crystal & case & theory & remark & k$_{r}$,H/k$_{r}$,D at 125 °C & k$_{r}$,H/k$_{r}$,D at 400 °C \\
\hline
a Si dangling bond (backed by one Ge, one O and one Si) near the interface of HfO2/SiO2 on Si0.5Ge0.5(001) strained to Si & 0.4 Å into the Si0.5Ge0.5 from interface 4, the lower (001) face of Si0.5Ge0.5 against SiO2, total charge +1, reaction: Si-H → bare Si + H in a nearby bond & r2SCAN + harmonic transition-state theory & one path at one site in one model; only H's modes are counted; no tunnelling; the same calculation in HSE06 missed its lab check & 1.6 & 1.5 \\
a Si dangling bond (backed by two Si and one O) near the interface of SiO2 on Si(001) (model 3) & 0.7 Å into the Si from interface 2, total charge 0, reaction: Si-H + H′2 → Si-H′ + HH′ & r2SCAN + harmonic transition-state theory & one path at one site in one model; the products have a lower arrangement; only H's modes are counted; no tunnelling; the same calculation in HSE06 missed its lab check & 2.4 & 2.1 \\
silicon dangling bond with two silicon back bonds and one oxygen back bond near the interface of aluminum-doped HfO$_{2}$ on SiO$_{2}$/Si(001) & 0.4 Å into the Si from interface 4, the lower (001) face of Si against SiO2, total charge 0, reaction: Si• + H2 → Si-H + H & r2SCAN + harmonic transition-state theory & one path at one site in one model; the released atom ends up bonded, not free; an end point may not be fully relaxed; more than one step, with one saddle converged; only H's modes are counted; no tunnelling; the same calculation in HSE06 missed its lab check & 4.1 & 2.3 \\
twofold-coordinated N with a dangling bond (bonded to two Si) near the Si$_{3}$N$_{4}$/Si(001) interface & 3.0 Å into the amorphous Si3N4 from interface 1, total charge 0, reaction: N-H + H′2 → N-H′ + HH′ & r2SCAN + harmonic transition-state theory & one path at one site in one model; the products have a lower arrangement; only H's modes are counted; no tunnelling; not checked against measurements & 3.0 & 2.6 \\
an O vacancy near the interface of Al2O3 on In-terminated InP(001) & 0.1 Å into the amorphous Al2O3 from interface 1, the upper cation-terminated (001) face of InP against Al2O3, total charge 0, reaction: the O vacancy + H2 → 2 H on its cations & r2SCAN + harmonic transition-state theory & one path at one site in one model; the products have a lower arrangement; only H's modes are counted; no tunnelling; not checked against measurements & 2.0 & 1.7 \\